## magnesium nickel oxide (Mg4NiO5) (space group C2/m), (100) slab, 8.6 Å film
vdW-DF2 results
E_vac − EF: 4.5 eV